Calculated properties

compound  space group  functional  result
Nb2Cr4Ga3C3  C2/c  r2SCAN meta-GGA  Nb 4d PDOS at EF (states/eV/Nb atom) 0.89; Cr 3d PDOS at EF (states/eV/Cr atom) 1.17; Ga 4s PDOS at EF (states/eV/Ga atom) 0.019; Ga 4p PDOS at EF (states/eV/Ga atom) 0.15; C 2p PDOS at EF (states/eV/C atom) 0.076
K₃Au₂  Immm  r2SCAN meta-GGA  Au 5d PDOS at EF (states/eV/Au atom) 0.014
Y2Pt2Ga  Immm  r2SCAN meta-GGA  Y 4d PDOS at EF (states/eV/Y atom) 0.60; Pt 5d PDOS at EF (states/eV/Pt atom) 0.18; Ga 4s PDOS at EF (states/eV/Ga atom) 0.032; Ga 4p PDOS at EF (states/eV/Ga atom) 0.60
HoRuB₂  Pnma  r2SCAN meta-GGA  Ho 5d PDOS at EF (states/eV/Ho atom) 0.41; Ru 4d PDOS at EF (states/eV/Ru atom) 1.27; B 2p PDOS at EF (states/eV/B atom) 0.31
La23Mg4Rh7  P63mc  r2SCAN meta-GGA  La 5d PDOS at EF (states/eV/La atom) 1.11; La 4f PDOS at EF (states/eV/La atom) 0.096; Rh 4d PDOS at EF (states/eV/Rh atom) 0.23
YPdAl₁₁  C2/m  r2SCAN meta-GGA  Y 4d PDOS at EF (states/eV/Y atom) 0.74; Pd 4d PDOS at EF (states/eV/Pd atom) 0.21; Al 3p PDOS at EF (states/eV/Al atom) 0.25
AgSnSe₂ (silver tin diselenide)  R3̄m  r2SCAN meta-GGA  Ag 4d PDOS at EF (states/eV/Ag atom) 0.062; Sn 5s PDOS at EF (states/eV/Sn atom) 0.24; Sn 5p PDOS at EF (states/eV/Sn atom) 0.062; Se 4p PDOS at EF (states/eV/Se atom) 0.26
AgSnGe₂Se₄  Fmm2  r2SCAN meta-GGA  Ag 4d PDOS at EF (states/eV/Ag atom) 0.21; Sn 5s PDOS at EF (states/eV/Sn atom) 0.33; Sn 5p PDOS at EF (states/eV/Sn atom) 0.14; Ge 4s PDOS at EF (states/eV/Ge atom) 0.060; Ge 4p PDOS at EF (states/eV/Ge atom) 0.084; Se 4p PDOS at EF (states/eV/Se atom) 0.36